Calculated properties

Formula & Symmetry & System & Functional & Cell volume per atom [Å3/atom] \\
\hline
CdKRbTe$_2$ & #119 & - & mBEEF & 40.7 \\
Cu$_4$PtNb & #216 & (110) biaxial strain, ε = +1.6% & DFT (LDA) & 12.7 \\
PbAg$_2$Br$_4$ & #12 & (010) biaxial strain, ε = +0.75% & MACE-MPA-0 (machine-learned potential) & 35.4 \\
Cu$_2$Rh$_4$Sc$_2$B & #139 & - & DFT-HSE06 & 13.6 \\
ZnHgMg$_2$Te$_4$ & #121 & - & vdW-DF2 & 36.1 \\
NiScAs & #216 & (001) biaxial strain, ε = -0.5% & DFT-PBEsol & 15.8 \\
GaCu$_2$BS$_4$ & #82 & - & PET-OMAD-S (machine-learned potential) & 15.9 \\
RbK3Zn2As2H2 & Pm & -2.4% uniaxial strain along [001] & DFT-r2SCAN & 26.0 \\